First-principles data

- isolated neutral Ga–Xe atom pair, lowest electronic state found, relative to the separate atoms: scalar-relativistic r²SCAN (remark: not checked against measurements) interaction energy (0.3 Å apart) 9959.9 eV, interaction energy (0.35 Å apart) 6728.2 eV, interaction energy (0.4 Å apart) 4733.2 eV, interaction energy (0.45 Å apart) 3330.7 eV, interaction energy (0.5 Å apart) 2396.9 eV, interaction energy (0.6 Å apart) 1342.6 eV
- isolated neutral Na–Ba atom pair, lowest electronic state found, relative to the separate atoms: scalar-relativistic MP2 (remark: not checked against measurements) interaction energy (1.8 Å apart) 9.087 eV, interaction energy (2.8 Å apart) 1.037 eV, interaction energy (3 Å apart) 0.605 eV, interaction energy (3.25 Å apart) 0.274 eV, interaction energy (3.5 Å apart) 0.103 eV
- isolated neutral Sn–Sn atom pair, lowest electronic state found, relative to the separate atoms: scalar-relativistic PBE0 (remark: not checked against measurements) interaction energy (0.35 Å apart) 9278.2 eV, interaction energy (0.4 Å apart) 6457.4 eV, interaction energy (0.45 Å apart) 4695.9 eV, interaction energy (0.5 Å apart) 3494.9 eV, interaction energy (0.6 Å apart) 1986.6 eV, interaction energy (0.7 Å apart) 1153.2 eV
- an isolated pair of neutral I and Au atoms, lowest electronic state found, relative to the separate atoms: scalar-relativistic LDA (remark: not checked against measurements) interaction energy (0.4 Å apart) 8884.9 eV, interaction energy (0.45 Å apart) 6207.6 eV, interaction energy (0.5 Å apart) 4493.7 eV, interaction energy (0.6 Å apart) 2516.4 eV, interaction energy (0.7 Å apart) 1454.7 eV, interaction energy (0.8 Å apart) 871.9 eV
- isolated neutral K–Pd atom pair, lowest electronic state found, relative to the separate atoms: scalar-relativistic CCSD(T) (remark: not checked against measurements) interaction energy (1.3 Å apart) 30.60 eV, interaction energy (1.4 Å apart) 19.28 eV, interaction energy (1.5 Å apart) 11.89 eV, interaction energy (1.6 Å apart) 7.121 eV, interaction energy (1.8 Å apart) 2.168 eV, interaction energy (2 Å apart) 0.218 eV
- isolated neutral Sc–Os atom pair, lowest electronic state found, relative to the separate atoms: scalar-relativistic CCSD(T) (remark: not checked against measurements; lacks spin-orbit coupling, which matters here) interaction energy (1.6 Å apart) 1.277 eV, interaction energy (1.8 Å apart) -2.227 eV
- isolated neutral Be–Ir atom pair, lowest electronic state found, relative to the separate atoms: scalar-relativistic CCSD(T) (remark: not checked against measurements) interaction energy (0.15 Å apart) 8963.6 eV, interaction energy (0.2 Å apart) 4938.4 eV, interaction energy (0.25 Å apart) 3014.0 eV, interaction energy (0.3 Å apart) 1975.4 eV, interaction energy (0.35 Å apart) 1346.4 eV, interaction energy (0.4 Å apart) 939.4 eV
- isolated neutral Be–Cl atom pair, lowest electronic state found, relative to the separate atoms: scalar-relativistic ωB97M-V (remark: not checked against measurements) interaction energy (0.7 Å apart) 84.31 eV, interaction energy (0.8 Å apart) 56.39 eV, interaction energy (0.9 Å apart) 36.59 eV, interaction energy (1 Å apart) 22.26 eV, interaction energy (1.1 Å apart) 12.35 eV, interaction energy (1.2 Å apart) 5.774 eV